Simulation summary

According to DD-r²SCANH+SOC, Sc₂Ga₂AlN₅ in R3m has a calculated maximum gap around the Fermi energy of 2.708 eV and a calculated energy of the lowest unoccupied state relative to the highest occupied state of 2.708 eV.

At the DFT-HSE06 level, the (1 1 0) surface plane of HfFePtAl in F-43m (10.9 Å film) shows a calculated band-gap energy of 0.0 eV.

At the SevenNet-0 (machine-learned potential) level, Al substituting for Si in Co7Si in Fm-3m (1 in 4) shows a ΔE_sub of 0.0 eV.

At the r²SCAN+SOC level, Ca₄RhAu₃ in R-3m shows an electronic DOS in a window of about ±0.4 eV centered on the Fermi energy of 0.465 states/eV per atom.

At the DFT-r2SCAN level, ZrNbNi₂Ge₄ in P4mm shows an electronic DOS in a window of about ±0.4 eV centered on the Fermi energy of 0.445 states/eV per atom, a degree of spin polarisation around E_F of -14.29 % and a largest atomic spin magnetic moment of 0.506 μB.

According to DFT-HSE06, carbon-site selenium (site 2 of 2) in Lu₄B₃C₄ in P2/m (1 in 16) (remark: doubtful: the cells may differ in a second way, such as a distortion that only some of them made, so their differences needn't come from the stated change) has a ΔE_sub of 0.7 eV.

According to DFT-HSE06, the (1 0 0) surface plane of Cs₂MgBr₄ in I4/mmm (13.4 Å film) has a ⟨d_NN⟩ of 2.951 Å, a slab thickness d between the centres of the outermost atoms of 11.20 Å and a minimum atomic pair distance r_min of 2.597 Å.

According to DFT-HSE06, NbRu₃Co₂Al₄ in P4mm has a calculated band-gap energy of 0.0 eV.

At the DFT-HSE06 level, Ni₂Al₅ in C2/c shows an electronic DOS in a window of about ±0.4 eV centered on the Fermi energy of 0.237 states/eV per atom.

According to DFT-r2SCAN, the (1 0 0) surface plane of Fe₂Ni in Pnma (10.0 Å film) has a surface formation energy of 2.4 J m-2.

According to r²SCAN+SOC, Cu₂SnTe₃ in Imm2 has an electronic DOS in a window of about ±0.2 eV centered on the Fermi energy of 0.093 states/eV per atom.

According to HSEsol, a neutral platinum antisite on the silver site (next to 4 Ag and 8 Pt) in Pt₅Ag₃ in Cmmm (32-atom cell) has an electronic DOS in a window of about ±0.4 eV centered on the Fermi energy of 0.607 states/eV per atom.

According to HISS, the (1 1 0) surface plane of FrRbMnF₆ in F-43m (12.5 Å film) has a calculated band-gap energy of 6.5 eV.

According to DFT-PBEsol, the (10-10) surface plane of Y₃RhGa₃Sn₂ in P-62m (6.2 Å film) has a workfunction of 3.6 eV.

At the DFT-r2SCAN level, aluminum-site indium in BaSrPdAl in R3m (1 in 7) shows a ΔE_sub of -0.2 eV.

According to DFT-HSE06, iron-site silver (site 1 of 2) in 6H-BaFeO₃ (1 in 6) has an electronic DOS in a window of about ±0.4 eV centered on the Fermi energy of 0.002 states/eV per atom, a net spin magnetic moment per cell of 17 μB and a largest atomic spin magnetic moment of 4.094 μB.

At the PBEsol+DMFT level, the (0 1 0) surface plane of NaNiO₂ in Pmmn (6.8 Å film) shows a max. long-lived d moment (PM state) of 1.023 μB and a largest unscreened (instantaneous) d-shell local moment of 1.343 μB.

At the DFT-PBEsol level, the neutral arsenic self-interstitial in Ta₃MoAsP₃ in Amm2 (24-atom cell) (remark: doubtful: the average over energy may be far from the value at the Fermi level itself, and can even change the other way) shows an electronic DOS in a window of about ±0.4 eV centered on the Fermi energy of 0.405 states/eV per atom.

According to DFT-HSE06, a neutral Sr vacancy in SrMg4Zn in Pmma (48-atom cell, from the pure elements) (remark: doubtful: it includes the strain energy of another functional's geometry) has an E_form of 2.1 eV.

At the r²SCAN+D3(BJ) level, a neutral Zr interstitial in ZrVAt6 in P-31m (24-atom cell) shows a calculated energy of the lowest unoccupied state relative to the highest occupied state of 0.000 eV.

At the DFT-HSE06 level, a (110) film of Y₃ScIn₄ (about 10 Å thick, with Zn for the outermost In) shows a calculated band-gap energy of 0.0 eV.

According to DFT-r2SCAN, the (1 0 0) surface plane of MgLaAgSi₂ in I-4m2 (6.4 Å film) has a workfunction of 3.9 eV.

At the HSEsol level, Zn substituting for Al in ScFe2Al4 in I4/mmm (1 in 16) shows an electronic DOS in a window of about ±0.4 eV centered on the Fermi energy of 0.364 states/eV per atom, a degree of spin polarisation around E_F of -17.38 %, a net spin magnetic moment per cell of 19.82 μB and a largest atomic spin magnetic moment of 2.838 μB.

According to DFT-r2SCAN, CdSn2Te3 in I4/mmm has an electronic DOS in a window of about ±0.4 eV centered on the Fermi energy of 0.183 states/eV per atom.